Calculated properties

Task: estimate the r2SCAN meta-GGA result for K<sub>2</sub>SnSe<sub>3</sub> (P2<sub>1</sub>/c, No. 14).
Answer: E<sub>f</sub> -1.1 eV atom⁻¹

Q: What does r2SCAN meta-GGA give for CaLaCrTiO<sub>6</sub> (Pc, No. 7)?
A: The E<sub>f</sub> is -3.3 eV atom⁻¹.